[MACE-MPA-0 (machine-learned potential)] SnSi7Ge8 (space group F-43m): K0 = 70 GPa
[DFT-r2SCAN] Al3InGa2P3As3 (space group Cm): direction-averaged hole mass mh (harmonic mean) = 0.249 m₀
[PBE0@PBE] SnSi2Ge3 (space group I-4m2): computed Eg (direct) = 1.376 eV
[PBE+D3(BJ)] ZnSiO3 (space group C2/m): enthalpy of formation = -2.10 eV per atom; vs lab value: ZnSiO3 (phase not stated): formation enthalpy = -1262 kJ/mol
[HSE06@PBE] In2GeSiO7 (space group Cm): computed widest gap in the density of states around EF = 4.241 eV, computed E_gap (HOMO-LUMO) = 4.241 eV
[MACE-MPA-0+D3(BJ) (machine-learned potential)] Sb2Se3 (space group Pnma), neutral Se vacancy (2-fold site), 40-atom cell, Sb-rich: defect formation energy = 0.76 eV
[DFT-PBEsol] Heusler VMn2Al(110) (space group Fm-3m), 6.1 Å thick layer (remark: doubtful): work function Φ = 4.93 eV
[HSE06@PBE] zinc monoxide (ZnO), (10-10)-oriented surface, 11.2 Å thick layer: computed E_gap = 2.57 eV; vs lab value: bulk ZnO (P63mc): band gap = 3.3 eV (298 K)